Calculated properties

Task: estimate the HSE06 with spin–orbit coupling result for As for Ge in the film (site 3, with 4 Ti and 2 Si as neighbours) at a contact of amorphous Ti0.33(Si,Ge)0.67 on Si0.5Ge0.5, sample 3.
Answer: dopant segregation energy referenced to the bulk -1.27 eV and electron Schottky barrier shift Δφ_Bn -0.106 eV

Q: What does hybrid DFT (HSE06) give for O hopping along O-Si⁴⁺-O in large amorphous SiO2, model E (around 130: Si-O-Si 131° and 149°) at -2.2% strain?
A: The energy of formation relative to the atom in the silicon crystal is 4.59 eV, the reaction energy ΔE for the diffusion step is 0.05 eV and the migration barrier is 2.56 eV.

Q: What does LDA (SIESTA, on a learned potential's structure, single-ζ) give for the Σ9(114) Mo GB co-doped with S and C at interstitial positions 1 and 3, respectively, and another S replacing the Mo atom with the small local volume?
A: The specific GB resistivity γ is 1.514 fΩ m².

Task: estimate the HSE06 with spin–orbit coupling result for Al substituting for Si in the film (site 20, 6 Ti and 4 Si neighbors) of the amorphous Ti₀.₅₀Si₀.₅₀/Si contact (wide sample 3).
Answer: dopant segregation energy referenced to the bulk -1.14 eV and electron Schottky barrier shift Δφ_Bn 0.008 eV

Task: estimate the HSE06 (VASP) result for O/Ir(1 ML)/Pt/Pd(111).
Answer: adsorption energy ΔE_O at θ = 1/4 ML -2.05 eV and work function shift at 1/4 ML coverage 0.17 eV

Q: What does HSE06 (our DFT code, free layers: 3, k points: 16, layers: 8) give for oxygen on the (0001) face of technetium subjected to -3% strain?
A: The adsorption energy ΔE_O at θ = 1/4 ML is -3.47 eV and the work function shift at 1/4 ML coverage is 0.35 eV.

Q: What does DFT (r2SCAN) give for Ga for Si in plane 1 (site 1, with 2 Ti and 4 Si as neighbours) at a contact of amorphous Ti0.50Si0.50 on Si, sample 6?
A: The extra volume due to the impurity atom is 1.05 Å3, the residual energy (dopant removed) is 0.00019 eV and the size of the volume change retained after the dopant is taken out is 0.18 Å3.

Task: estimate the PET-MAD (a learned potential) result for Si hopping along Si⁰-Si²⁺-O at a Si(001)/SiO2 interface, model A (entry 9: Si-Si 2.36 Å, Si-O-Si 138°).
Answer: energy of formation relative to the atom in the silicon crystal 4.24 eV

Q: What does r2SCAN (VASP, relaxed, k points: 4) give for the arsenic dopant replacing silicon at film site 8, next to 7 Ti and 1 Si atoms, in sample 1 of an amorphous Ti₀.₅₀Si₀.₅₀ contact to silicon?
A: The dopant segregation energy referenced to the bulk is -1.16 eV, the electron Schottky barrier shift Δφ_Bn is 0.017 eV and the extra volume due to the impurity atom is 2.71 Å3.

Q: What does HSE06 (CP2K, on relaxed structures, mesh: 1) give for the fluorine jump across the O–Si(IV)–O unit at site 33 (Si–O–Si angles of 121° and 164°) in model E of amorphous SiO₂ with total charge -1?
A: The migration barrier is 2.34 eV.

Q: What does r2SCAN (VASP, on a learned potential's structure) give for the O–Si⁴⁺–O hop of Sb around site 105 (∠Si–O–Si = 144° and 167°) in a-SiO₂ with one V_O?
A: The energy of formation relative to the atom in the silicon crystal is 3.27 eV.

Q: What does DFT (r2SCAN) give for a substitutional boron impurity at the amorphous-Co₀.₅₀Si₀.₅₀-on-Si contact (sample 4, atomic plane 1, Si site 3, first shell of 3 Co and 2 Si)?
A: The extra volume due to the impurity atom is -8.47 Å3, the residual energy (dopant removed) is -0.022 eV and the size of the volume change retained after the dopant is taken out is 0.56 Å3.